First-principles data

Al on Hf's site next to S on O's site in monoclinic HfO2 (P21/c) (charge 0, spin 1/2, on the O site with 3 Hf at a mean 2.08 Å, about C1 symmetry, nucleus: Hf with 7 O at 2.08 to 2.24 Å and 1 S at 3.02 Å, 3.02 Å from the atom with the most spin) was studied in PBEsol on HSE06 geometries (remark: this charge is never the stable one), where its spin-up minus spin-down electron count in the atom's Voronoi cell equals -0.005 electrons.
Within DD-PBE0 on HSE06 geometries, B at the Si position paired with vanadium at the Si position in 4H-silicon carbide (4H polytype, charge -1, spin 1/2, on the hexagonal site of Si and the quasi-cubic site of Si, about C1 symmetry, nucleus: Si with 4 C at 1.88 to 1.90 Å, 3.01 Å from the atom with the most spin) is found to have a spin-up minus spin-down electron count in the atom's Voronoi cell of 0.006 electrons.